| compound | symmetry | functional | magnetic hardness parameter | bound on the energy product [kJ/m³] | spin magnetisation [T] |
|---|---|---|---|---|---|
| orthorhombic V3Mn4Ge | Pmmm, #47 | r2SCAN+SOC | 0.65 | 56 | 0.53 |